DFT results

compound	symmetry	case	method	remark	result
SrCuMnGe2	I-4m2	-	GGA-PBEsol	-	total magnetic moment per atom 0.66 μB per atom
Y3Zr2N4	P-3m1	-	r2SCAN-L	-	density of states within about 0.4 eV of the Fermi energy 0.403 states/eV per atom
Hf₂Se₈TaZr	#6	-	vdW-DF-cx	doubtful: it includes the strain energy of another functional's geometry	ΔEf -1.24 eV atom⁻¹
zinc-blende AlP	#216	selenium atom occupying an aluminum lattice site, 1/27 substitution	r2SCAN+rVV10	-	calculated energy gap between occupied and unoccupied states 0.000 eV
AlGa₂InO₆	#148	(11-20) surface, thickness t = 10.3 Å	LDA	doubtful: it includes the strain energy of another functional's geometry	surface energy σ 1.77 J m⁻²
CoRh₂W	-	(100) thin film, ~8 Å thick ({0001} of the parent hexagonal lattice), outermost Co replaced by Ir	GAM	-	density of states within about 0.2 eV of the Fermi energy 0.823 states/eV per atom; spin polarization around the Fermi energy -21.82 %; maximum local spin moment 1.424 Bohr magnetons
CrCo8	I4/mmm	Al substituting for Co (next to 11 Co and 1 Cr), 1 in 24	GGA-PBEsol	doubtful	density of states within about 0.4 eV of the Fermi energy 1.241 states/eV per atom; spin polarization around the Fermi energy -42.96 %; total magnetization of the cell 23.31 Bohr magnetons; maximum local spin moment 1.554 Bohr magnetons
Fe₂Ge	-	(110) thin film, ~11 Å thick, outermost Fe replaced by Co	HSE06	-	calculated bandgap energy 0.00 eV
Fe₇Ni₃	-	(100) thin film, approximately 13 Å thick, {110} in cubic notation	GGA-PBEsol	-	lattice constant a 3.452 angstrom; lattice constant b 4.980 angstrom; nearest-neighbor distance averaged over all atoms 2.434 angstrom; vertical height h between the lowest and highest atoms 11.31 angstrom
YRuSb2	P4/nmm	(100) surface, 13.0 Å film	HSE12s	-	density of states within about 0.2 eV of the Fermi energy 0.337 states/eV per atom
ordered Sn₀.₂₅Ge₀.₇₅	#63	-	r2SCAN+SOC	-	calculated bandgap energy 0.00 eV
Cd₃Hg₃Se₂Te₄	#1	bismuth atom occupying a tellurium lattice site (4-fold site), 1/8 substitution	GGA-PBEsol	-	lattice constant a 4.334 angstrom; lattice constant b 7.711 angstrom; lattice parameter c 10.95 angstrom; average of the 4 shortest interatomic distances from the doping site 2.922 angstrom; relative change in volume per atom -0.163 %